Calculated properties

At the ωB97M-V/SMD//B3LYP-D4 level, the first intermediate in the aqueous cleavage of the Si-Si bond of SiHF-Si on an edge of a ten-atom cage cut from silicon and capped with H, as on a (100) face (a cluster model of silicon) by HF (3 further explicit waters, etchant at 1 mol/L, associative path; at this point: adduct) shows a WBI(Si–Si_leaving) of 0.94, an IAO charge on the central Si atom of 0.83 e and a partial charge on the leaving silicon from intrinsic atomic orbital analysis of 0.00 e.